First-principles data

At the PBE level, Ba2CaWO6 (I4/m) (remark: doubtful) shows a reciprocal of the direction-averaged inverse hole effective mass of 5.573 m_0.

According to PBEsol, MgCdZn2O4 (Pm) has a reciprocal of the direction-averaged inverse hole effective mass of 0.508 m_0.

According to GLLB-SC, a sheet of ZrPtS2Se2 (-0.75% biaxial strain in its plane) has a reciprocal of the direction-averaged inverse hole effective mass of 0.595 m_0.

According to mBJ, strontium gallium tantalate (Sr2GaTaO6) (I4/m, No. 87) (under biaxial strain of +0.5% in the (001) plane) (remark: doubtful) has a reciprocal of the direction-averaged inverse hole effective mass of 1.706 m_0.

According to PBE, NbTaO5 (Pmm2, No. 25) (-1% uniaxial deformation along [001]) has a reciprocal of the direction-averaged inverse hole effective mass of 2.056 m_0, a strain energy of 1.278 meV/atom and an applied uniaxial stress (σ > 0 for tension) of -2.667 GPa.

According to PBEsol, GeSiO4 (C2, No. 5) (at 4 GPa) (remark: doubtful) has a reciprocal of the direction-averaged inverse hole effective mass of 3.155 m_0.

According to PBE+D3(BJ), MoW3Se8 (Pmm2, No. 25) (under biaxial strain of +0.75% in the (010) plane) has a reciprocal of the direction-averaged inverse hole effective mass of 0.820 m_0, a strain energy of 1.419 meV/atom and an avg. in-plane stress (+ = tension) of 1.684 GPa.

According to LDA, NbTaLi2O6 (R3, No. 146) (under biaxial strain of -0.8% in the (0001) plane) has a reciprocal of the direction-averaged inverse hole effective mass of 2.342 m_0, a strain energy of 1.219 meV/atom and an avg. in-plane stress (+ = tension) of -1.956 GPa.